{"formula": "LaGa0.5Lu0.5O3/Sr0.5Pb0.5TiO3 on NdScO3(001)", "xc": "a dielectric-dependent hybrid+SOC", "valence band offset Ev(first layer) − Ev(second layer) [eV]": -0.712, "calculated band gap Eg of the first layer [eV]": 6.605, "calculated band gap Eg of the second layer [eV]": 2.633}
{"formula": "YLuO3/PbSn0.25Zr0.75O3 interface grown on YLuO3(001)", "xc": "a dielectric-dependent hybrid+SOC", "valence band offset Ev(first layer) − Ev(second layer) [eV]": -0.235, "calculated band gap Eg of the first layer [eV]": 6.357, "calculated band gap Eg of the second layer [eV]": 3.521}
{"formula": "Ga0.4375Al0.5625N/Ga0.25Al0.75N interface grown on AlN(0001)", "xc": "HSE06+SOC", "remark": "this method failed a lab check: barrier for holes", "valence band offset Ev(first layer) − Ev(second layer) [eV]": 0.228}
{"formula": "β-Al1.25In0.5Ga0.25O3/β-Ga1.75Al0.25O3 interface grown on β-Al1.25In0.5Ga0.25O3(001)", "xc": "a dielectric-dependent hybrid+SOC", "remark": "this method failed a lab check: barrier for holes", "valence band offset Ev(first layer) − Ev(second layer) [eV]": -0.177}
{"formula": "Ge/GaSb0.4375P0.5625 interface grown on GaAs(110)", "xc": "HSE06+SOC", "valence band offset Ev(first layer) − Ev(second layer) [eV]": 0.276, "calculated band gap Eg of the first layer [eV]": 0.711, "calculated band gap Eg of the second layer [eV]": 1.209}
{"formula": "LaIn0.25Al0.75O3/SrTi0.75Hf0.25O3 interface grown on LaIn0.25Al0.75O3(001)", "xc": "a dielectric-dependent hybrid+SOC", "valence band offset Ev(first layer) − Ev(second layer) [eV]": 0.011, "calculated band gap Eg of the first layer [eV]": 6.290, "calculated band gap Eg of the second layer [eV]": 3.825}
{"formula": "AlP0.0625As0.9375/Ge interface grown on GaAs(110)", "xc": "HSE06+SOC", "valence band offset Ev(first layer) − Ev(second layer) [eV]": -1.294, "calculated band gap Eg of the first layer [eV]": 1.986, "calculated band gap Eg of the second layer [eV]": 0.711}
{"formula": "AlP0.5As0.5/Hg0.1875Mg0.8125S0.75Se0.25 interface grown on Ge(110)", "xc": "HSE06+SOC", "valence band offset Ev(first layer) − Ev(second layer) [eV]": 1.255, "calculated band gap Eg of the first layer [eV]": 2.000, "calculated band gap Eg of the second layer [eV]": 2.879}
{"formula": "β-Ga1.75In0.25O3/β-Al0.5In0.25Ga1.25O3 interface grown on β-Ga1.75In0.25O3(010)", "xc": "a dielectric-dependent hybrid+SOC", "remark": "this method failed a lab check: barrier for holes", "valence band offset Ev(first layer) − Ev(second layer) [eV]": -0.107}
{"formula": "Ge/In0.5625Ga0.4375P0.875Sb0.125 interface grown on GaAs(110)", "xc": "HSE06+SOC", "valence band offset Ev(first layer) − Ev(second layer) [eV]": 0.548, "calculated band gap Eg of the first layer [eV]": 0.711, "calculated band gap Eg of the second layer [eV]": 1.400}
{"formula": "β-Al0.5In0.5GaO3/β-Al1.25In0.5Ga0.25O3 on β-Ga2O3(001)", "xc": "a dielectric-dependent hybrid+SOC", "remark": "this method failed a lab check: barrier for holes", "valence band offset Ev(first layer) − Ev(second layer) [eV]": 0.343}
{"formula": "Ba0.5Pb0.5Hf0.25Sn0.75O3/Pb0.5Sr0.5ZrO3 interface grown on Ba0.5Pb0.5Hf0.25Sn0.75O3(001)", "xc": "a dielectric-dependent hybrid+SOC", "valence band offset Ev(first layer) − Ev(second layer) [eV]": -0.820, "calculated band gap Eg of the first layer [eV]": 4.250, "calculated band gap Eg of the second layer [eV]": 4.293}
{"formula": "LaAlO3/BiAlO3 interface grown on LaAlO3(001)", "xc": "a dielectric-dependent hybrid+SOC", "valence band offset Ev(first layer) − Ev(second layer) [eV]": -0.998, "calculated band gap Eg of the first layer [eV]": 5.680, "calculated band gap Eg of the second layer [eV]": 2.917}
{"formula": "Zn0.25Mg0.75S/Ge on Ge(110)", "xc": "HSE06+SOC", "valence band offset Ev(first layer) − Ev(second layer) [eV]": -2.972, "calculated band gap Eg of the first layer [eV]": 3.980, "calculated band gap Eg of the second layer [eV]": 0.716}
{"formula": "Ga0.1875Al0.8125N/Ga0.75Al0.25N interface grown on AlN(0001)", "xc": "HSE06+SOC", "remark": "this method failed a lab check: barrier for holes", "valence band offset Ev(first layer) − Ev(second layer) [eV]": -0.557}
{"formula": "Mg0.5Cd0.5Se/GaSb interface grown on GaSb(110)", "xc": "HSE06+SOC", "valence band offset Ev(first layer) − Ev(second layer) [eV]": -1.955, "calculated band gap Eg of the first layer [eV]": 2.240, "calculated band gap Eg of the second layer [eV]": 0.593}
{"formula": "AgNbO3/KNb0.5Sb0.5O3 on SrTiO3(001)", "xc": "a dielectric-dependent hybrid+SOC", "valence band offset Ev(first layer) − Ev(second layer) [eV]": 1.383, "calculated band gap Eg of the first layer [eV]": 2.178, "calculated band gap Eg of the second layer [eV]": 4.954}
{"formula": "CdTe0.625Se0.375/Ga0.5In0.5Sb interface grown on CdTe0.625Se0.375(110)", "xc": "HSE06+SOC", "valence band offset Ev(first layer) − Ev(second layer) [eV]": -0.930, "calculated band gap Eg of the first layer [eV]": 1.142, "calculated band gap Eg of the second layer [eV]": 0.118}
{"formula": "KNbO3/Sr0.5Ba0.5TiO3 interface grown on KNbO3(001)", "xc": "a dielectric-dependent hybrid+SOC", "valence band offset Ev(first layer) − Ev(second layer) [eV]": -0.152, "calculated band gap Eg of the first layer [eV]": 2.889, "calculated band gap Eg of the second layer [eV]": 3.214}
{"formula": "InP0.375As0.625/CdSe0.3125S0.6875 interface grown on CdSe0.3125S0.6875(110)", "xc": "HSE06+SOC", "valence band offset Ev(first layer) − Ev(second layer) [eV]": 1.061, "calculated band gap Eg of the first layer [eV]": 0.711, "calculated band gap Eg of the second layer [eV]": 1.804}
{"formula": "Pb0.5Ba0.5SnO3/SrZrO3 interface grown on Pb0.5Ba0.5SnO3(001)", "xc": "a dielectric-dependent hybrid+SOC", "valence band offset Ev(first layer) − Ev(second layer) [eV]": 0.371, "calculated band gap Eg of the first layer [eV]": 3.025, "calculated band gap Eg of the second layer [eV]": 5.927}
{"formula": "Zn0.8125Mg0.1875Se0.1875Te0.8125/GaSb interface grown on GaSb(110)", "xc": "HSE06+SOC", "valence band offset Ev(first layer) − Ev(second layer) [eV]": -1.018, "calculated band gap Eg of the first layer [eV]": 1.899, "calculated band gap Eg of the second layer [eV]": 0.593}
{"formula": "Ge/AlP0.5As0.5 interface grown on Ge(110)", "xc": "HSE06+SOC", "valence band offset Ev(first layer) − Ev(second layer) [eV]": 1.430, "calculated band gap Eg of the first layer [eV]": 0.716, "calculated band gap Eg of the second layer [eV]": 2.000}
{"formula": "Ge/Ga0.6875In0.3125As interface grown on Ge(110)", "xc": "HSE06+SOC", "valence band offset Ev(first layer) − Ev(second layer) [eV]": 0.393, "calculated band gap Eg of the first layer [eV]": 0.716, "calculated band gap Eg of the second layer [eV]": 0.903}
{"formula": "β-Ga2O3/β-Al1.5In0.5O3 on β-Ga2O3(010)", "xc": "a dielectric-dependent hybrid+SOC", "remark": "this method failed a lab check: barrier for holes", "valence band offset Ev(first layer) − Ev(second layer) [eV]": 0.225}
{"formula": "K0.5Na0.5TaO3/KTaO3 on SrTiO3(001)", "xc": "a dielectric-dependent hybrid+SOC", "valence band offset Ev(first layer) − Ev(second layer) [eV]": 0.018, "calculated band gap Eg of the first layer [eV]": 4.009, "calculated band gap Eg of the second layer [eV]": 3.854}
{"formula": "Al0.25Ga0.75N/In0.0625Ga0.9375N on ZnO(10−10)", "xc": "HSE06+SOC", "remark": "this method failed a lab check: barrier for holes", "valence band offset Ev(first layer) − Ev(second layer) [eV]": -0.170}
{"formula": "β-Ga2O3/β-Ga1.75Al0.25O3 interface grown on β-Al0.5Ga1.5O3(−201)", "xc": "a dielectric-dependent hybrid+SOC", "remark": "this method failed a lab check: barrier for holes", "valence band offset Ev(first layer) − Ev(second layer) [eV]": 0.019}
{"formula": "LaY0.25Sc0.75O3/LaIn0.5Sc0.5O3 interface grown on LaIn0.5Sc0.5O3(001)", "xc": "a dielectric-dependent hybrid+SOC", "valence band offset Ev(first layer) − Ev(second layer) [eV]": -0.105, "calculated band gap Eg of the first layer [eV]": 6.275, "calculated band gap Eg of the second layer [eV]": 6.361}
{"formula": "InAs0.375P0.3125Sb0.3125/InAs0.25P0.375Sb0.375 interface grown on GaSb(001)", "xc": "HSE06+SOC", "valence band offset Ev(first layer) − Ev(second layer) [eV]": -0.062, "calculated band gap Eg of the second layer [eV]": 0.332}
{"formula": "β-AlGaO3/β-AlIn0.5Ga0.5O3 on β-Al1.25In0.25Ga0.5O3(−201)", "xc": "a dielectric-dependent hybrid+SOC", "remark": "this method failed a lab check: barrier for holes", "valence band offset Ev(first layer) − Ev(second layer) [eV]": -0.496}
{"formula": "KTaO3/PbSnO3 interface grown on PbSnO3(001)", "xc": "a dielectric-dependent hybrid+SOC", "valence band offset Ev(first layer) − Ev(second layer) [eV]": -0.513, "calculated band gap Eg of the first layer [eV]": 3.604, "calculated band gap Eg of the second layer [eV]": 3.003}